Simulation summary

With DFT-HSE06, we obtain for AgCd2GaSeS3 (Cm) (remark: doubtful: it includes the strain energy of another functional's geometry) an enthalpy of mixing ΔH_mix from the I-42m end members AgCd2GaS4 and AgCd2GaSe4 of 3.521 meV per atom.